- CrCoPt6 (P4mm), -1% biaxial strain in the (001) plane: HSE06 hybrid DFT density of states within about 0.4 eV of the Fermi energy 0.599 states/eV per atom, highest spin moment of any atom 3.490 Bohr magnetons
- orthorhombic CrRh2 (No. 62): DFT (PBEsol) density of states within about 0.4 eV of the Fermi energy 0.904 states/eV per atom, Voigt–Reuss–Hill shear modulus 151.3 GPa, E_VRH 387.9 GPa, VRH Poisson's ratio 0.281, polycrystalline longitudinal sound velocity 6.666 km s⁻¹, transverse wave speed c_T in a polycrystalline solid 3.676 km s⁻¹